When YZr2Rh3 (P4/mmm) is calculated with r²SCAN (remark: without LO-TO splitting), the highest phonon wavenumber at q = 0 (without LO–TO splitting) is 207 1/cm. When Sc3NiAu2 (P4/mmm) is calculated with GGA-PBEsol (remark: without LO-TO splitting), the highest phonon wavenumber at q = 0 (without LO–TO splitting) is 260 1/cm. We ran r²SCAN on BaSr3Au4Sb4 (C2/m) (remark: without LO-TO splitting) and found that its highest phonon wavenumber at q = 0 (without LO–TO splitting) is 161 1/cm. We ran PET-OMat-S (machine-learned potential) on TiCu4Al3 (I4/mmm) (remark: without LO-TO splitting) and found that its highest phonon wavenumber at q = 0 (without LO–TO splitting) is 323 1/cm. When HfCuNiAl (P6_3mc) is calculated with GGA-PBEsol (remark: without LO-TO splitting), the highest phonon wavenumber at q = 0 (without LO–TO splitting) is 347 1/cm. When CaIn2Ge2 (P-3m1) is calculated with PET-OMAD-S (machine-learned potential) (remark: without LO-TO splitting), the highest phonon wavenumber at q = 0 (without LO–TO splitting) is 200 1/cm. We ran HSE on RhPtCuAl (Pmmm) (remark: without LO-TO splitting) and found that its highest phonon wavenumber at q = 0 (without LO–TO splitting) is 278 1/cm. When YCo2Ge2 (I4/mmm) (-1.5% biaxial strain in the (001) plane) is calculated with HSE (remark: without LO-TO splitting), the highest phonon wavenumber at q = 0 (without LO–TO splitting) is 332 1/cm.